DFT results

When In2AlGaSe4 [P1] (+0.8% (001) biaxial strain) is calculated with HSE06, the theoretical E_g (direct) is 1.341 eV.
We ran optB88-vdW on SrPbCu2O2S2 [P3m1] and found that its ΔH_f is -1.20 eV/atom.
When Mg3Te2S [Cc] (P = 1 GPa) is calculated with r²SCAN+D3(BJ)-ATM, the average ε_∞ is 4.714 and the direction-averaged n(0) is 2.171.
We ran PBEsol0+SOC on Si5GeSn4 [I-4m2] (at 2 GPa) and found that its theoretical VBM–CBM gap is 1.25 eV.